First-principles data

interstitial hydrogen near the Si(001)/SiO2 interface (model 2), interface 1, 1.4 Å deep in Si, 2 bonded Si neighbours when charged +1, 1 when charged -1 by HSE06 (remark: one site in one model; this method missed its lab check) → one third of the trace of the 29Si hyperfine tensor A, atom with the most spin, charge state 0 -284.2 MHz
O-vacancy–H complex near the SiO2/Si0.75Ge0.25(001) interface (Si0.75Ge0.25 strained to Si), in the amorphous SiO2, 0.4 Å away from interface 1 by HSE06 (remark: one site in one model; its depth differs with its charge; this method missed its lab check) → one third of the trace of the 29Si hyperfine tensor A, atom with the most spin, charge state 0 -502.4 MHz
single Si vacancy in the near-interface region of Si2N2O on (001)-oriented Si, d = 7.8 Å into Si from interface 1, 4 bonded Si neighbours by HSE06 (remark: one site in one model; this method missed its lab check) → one third of the trace of the 29Si hyperfine tensor A, atom with the most spin, charge state -1 -282.5 MHz
near-interface oxygen interstitial in SiO2/4H-SiC(11-20), 7.4 Å into 4H-SiC from interface 2, bonded to 1 C + 1 Si at charge 0 and to 4 Si at charge -2 by HSE06 (remark: one site in one model; this method missed its lab check) → one third of the trace of the 29Si hyperfine tensor A, atom with the most spin, charge state -1 -71.5 MHz